DFT results

Task: estimate the evGW0@r2SCAN result for KLiZnSe₂ (#119).
Answer: calculated direct band gap 3.595 eV

Task: estimate the LDA result for Ga₃AlPSb₃ (#25) (remark: doubtful: the gap is so narrow that the bands may be crossed or inverted).
Answer: calculated direct band gap 0.082 eV